Simulation summary

We ran RPBE//rev-vdW-DF2 on the dissociation of adsorbed CH3CH(CH3)OH into adsorbed CH3CH(CH3)O and H on CO-precovered Ir(111) (7.8 CO per nm²) (cell cross-section 1.03 nm^2) (remark: the layer rearranges into a higher form than its reference, and a lower one may exist; any barrier to entering the layer is left out) and found that its transition-state energy relative to the gas-phase reactant is 1.98 eV.